According to ensemble Monte Carlo (on r2SCAN's valleys corrected by HSE06), Cd3GeLi2SSe2Te3 in Cm (remark: with couplings borrowed from higher states) has a drop in electron drift velocity from its peak to its value at twice the peak field of 10 %, an electron peak velocity v_peak of 0.34 10⁷ cm/s, an electric field to reach 90% of the maximum electron drift velocity of 330 kV/cm, an electron mobility parallel to the electric field (Monte Carlo) of 19 cm² V⁻¹ s⁻¹, an average carrier energy for electrons under a 100 kV/cm applied field of 0.052 eV and an average electron velocity over the first 50 nm at 100 kV/cm of 0.16 10⁷ cm/s.

At the ensemble Monte Carlo (on r2SCAN's valleys corrected by HSE06) level, ordered Mg0.5Cd0.25Zn0.25Se in I-42m shows a drop in electron drift velocity from its peak to its value at twice the peak field of 29 %, an electron peak velocity v_peak of 1.82 10⁷ cm/s, an electric field to reach 90% of the maximum electron drift velocity of 41 kV/cm, an electron mobility parallel to the electric field (Monte Carlo) of 480 cm² V⁻¹ s⁻¹, a field strength at which the electron drift velocity v_d peaks of 54 kV/cm and an average carrier energy for electrons under a 100 kV/cm applied field of 0.900 eV.

According to ensemble Monte Carlo (on r2SCAN's valleys corrected by HSE06), chalcopyrite InGaP2 in I-42d has a drop in electron drift velocity from its peak to its value at twice the peak field of 25 %, an electron peak velocity v_peak of 1.67 10⁷ cm/s, an electric field to reach 90% of the maximum electron drift velocity of 7.2 kV/cm, an electron mobility parallel to the electric field (Monte Carlo) of 3500 cm² V⁻¹ s⁻¹, a field strength at which the electron drift velocity v_d peaks of 10 kV/cm and an average carrier energy for electrons under a 100 kV/cm applied field of 0.458 eV.

According to ensemble Monte Carlo (on r2SCAN's valleys corrected by HSE06), Mg2SnO4 (magnesium orthostannate) in Cmmm has a drop in electron drift velocity from its peak to its value at twice the peak field of 29 %, an electron peak velocity v_peak of 2.33 10⁷ cm/s, an electric field to reach 90% of the maximum electron drift velocity of 490 kV/cm, an electron mobility parallel to the electric field (Monte Carlo) of 200 cm² V⁻¹ s⁻¹, a field strength at which the electron drift velocity v_d peaks of 680 kV/cm and an average carrier energy for electrons under a 100 kV/cm applied field of 0.052 eV.

At the ensemble Monte Carlo (on r2SCAN's valleys corrected by HSE06) level, ordered Mg0.5Zn0.5O in P4/nmm shows a drop in electron drift velocity from its peak to its value at twice the peak field of 31 %, an electron peak velocity v_peak of 2.44 10⁷ cm/s, an electric field to reach 90% of the maximum electron drift velocity of 430 kV/cm, an electron mobility parallel to the electric field (Monte Carlo) of 260 cm² V⁻¹ s⁻¹, a field strength at which the electron drift velocity v_d peaks of 570 kV/cm and an average carrier energy for electrons under a 300 kV/cm applied field of 0.101 eV.

At the ensemble Monte Carlo (on r2SCAN's valleys corrected by HSE06) level, AgHgZnInSeS3 in P2221 shows a drop in electron drift velocity from its peak to its value at twice the peak field of 28 %, an electron peak velocity v_peak of 1.86 10⁷ cm/s, an electric field to reach 90% of the maximum electron drift velocity of 26 kV/cm, an electron mobility parallel to the electric field (Monte Carlo) of 730 cm² V⁻¹ s⁻¹, a field strength at which the electron drift velocity v_d peaks of 35 kV/cm and an average carrier energy for electrons under a 100 kV/cm applied field of 1.004 eV.

At the ensemble Monte Carlo (on r2SCAN's valleys corrected by HSE06) level, Ga2HgSe2 in R-3m shows a drop in electron drift velocity from its peak to its value at twice the peak field of 17 %, an electron peak velocity v_peak of 0.64 10⁷ cm/s, an electric field to reach 90% of the maximum electron drift velocity of 41 kV/cm, an electron mobility parallel to the electric field (Monte Carlo) of 230 cm² V⁻¹ s⁻¹, an average carrier energy for electrons under a 100 kV/cm applied field of 0.247 eV and an average electron velocity over the first 50 nm at 100 kV/cm of 0.84 10⁷ cm/s.

According to ensemble Monte Carlo (on r2SCAN's valleys corrected by HSE06), LiBeP in P63mc has a drop in electron drift velocity from its peak to its value at twice the peak field of 10 %, an electron peak velocity v_peak of 1.22 10⁷ cm/s, an electric field to reach 90% of the maximum electron drift velocity of 210 kV/cm, an electron mobility parallel to the electric field (Monte Carlo) of 140 cm² V⁻¹ s⁻¹, an average carrier energy for electrons under a 100 kV/cm applied field of 0.057 eV and an average electron velocity over the first 50 nm at 100 kV/cm of 0.79 10⁷ cm/s.